Simulation summary

A Li-site vacancy in LiHo3Ge2O8F2 [C2/c] was studied in r²SCAN with HSE06 band edges (remark: further charges may be stable), where its full width at half maximum of the emission band at room temperature for electron capture at charge 0 equals 0.74 eV. A Cd-for-Ag substitution in Ag3Cu3P2S8 [P1] (1a position with (x, y, z) = (0.01, 0.47, 0.74)) was studied in r²SCAN with HSE06 band edges (remark: further charges may be stable), where its free-to-bound emission linewidth at room temperature (hole capture in charge state -1) equals 0.41 eV. A P-site vacancy in SrSi7P10 [P1] (1a position with (x, y, z) = (0.55, 0.16, 0.91)) was studied in r²SCAN with HSE06 band edges, where its free-to-bound emission linewidth at room temperature (hole capture in charge state 0) equals 0.29 eV. Within HSE06 hybrid DFT, Be on B's site in h-BN [P63/mmc] (remark: further charges may be stable) is found to have a full width at half maximum of the emission band at room temperature for electron capture at charge 0 of 0.54 eV. A Li-for-Ca substitution in Ca2V2O7 [C2/m] was studied in r²SCAN with HSE06 band edges, where its full width at half maximum of the emission band at room temperature for electron capture at charge 0 equals 0.70 eV. Within r²SCAN with HSE06 band edges, a Mn-for-Ta substitution in B-Ta2O5 [C2/c] is found to have a free-to-bound emission linewidth at room temperature (hole capture in charge state -2) of 0.68 eV. Within r²SCAN with HSE06 band edges, an Al-for-Zr substitution in Ba2Zr7O16 [R-3] (Wyckoff site 18f, x = 0.0, y = 0.37, z = 0.88) (remark: further charges may be stable) is found to have a full width at half maximum of the emission band at room temperature for electron capture at charge 0 of 0.84 eV. A Ge antisite on the Te site in SrGeTeO6 [P312] was studied in r²SCAN with HSE06 band edges (remark: further charges may be stable), where its full width at half maximum of the emission band at room temperature for electron capture at charge -1 equals 0.70 eV. Within r²SCAN with HSE06 band edges, a Ba antisite on the In site in BaIn2O4 [P2_1/m] (2e Wyckoff site, (x, y, z) = (0.35, 0.25, 0.87)) is found to have a full width at half maximum of the emission band at room temperature for electron capture at charge 0 of 0.51 eV. Ga on Sr's site in SrGaTaO5 [C2/c] was studied in r²SCAN with HSE06 band edges, where its free-to-bound emission linewidth at room temperature (hole capture in charge state -1) equals 0.75 eV. A Se antisite on the Zn site in ordered Cd0.5Zn0.5Se [I-42d] was studied in r²SCAN+rVV10 with HSE06 band edges, where its full width at half maximum of the emission band at room temperature for electron capture at charge +1 equals 0.41 eV. Within r²SCAN+rVV10 with HSE06 band edges, a Cs-site vacancy in Cs3Pr2PmS6 [C2/m] (4g site at (0, 0.33, 0)) (remark: further charges may be stable) is found to have a full width at half maximum of the emission band at room temperature for electron capture at charge 0 of 0.38 eV.